Computed values

r2SCAN run on PbAu2SiS4 in I222 finished: atomic volume = 24.1 Å^3/atom
PET-OMat-S (machine-learned potential) run on Nb3Co3GeSi2 in P-6 finished: lowest zone-center optical phonon frequency (negative if imaginary) = 84.87 1/cm
HSE06 run on Ag4Zn2SnSiO8 in P1 finished: formation energy = -1.24 eV atom⁻¹
r2SCAN run on PbGe14Si in P3m1, at 3 GPa finished: DOS near EF (about ±0.4 eV) = 0.102 states/eV per atom